Computed values

According to PBE, ZnGeN2 (P3m1) has a density of 5.750 g/cm³, a mean distance to the nearest neighbour of 1.894 Å, a lattice constant a of 3.214 Å and a lattice constant c of 5.358 Å. At the PBEsol level, Ti2VCN2 (C2, No. 5) (C2 order) shows a density of 5.616 g/cm³, a mean distance to the nearest neighbour of 2.046 Å, a lattice constant a of 5.145 Å, a lattice constant b of 8.877 Å, a lattice constant c of 5.129 Å and a β of the conventional cell of 109.5 °. At the PBEsol level, Hf2N2O (I4/mmm) shows a density of 7.721 g/cm³, a mean distance to the nearest neighbour of 2.023 Å, a lattice constant a of 3.983 Å, a lattice constant c of 10.87 Å and a mean distance from the Hf site to its 4 nearest neighbours of 2.088 Å. At the PBE+D3(BJ) level, ScInGeS (P3m1, No. 156) shows a density of 4.493 g/cm³, a mean distance to the nearest neighbour of 2.591 Å, a lattice constant a of 4.391 Å, a lattice constant c of 5.854 Å and a mean distance from the Ge site to its 4 nearest neighbours of 2.692 Å.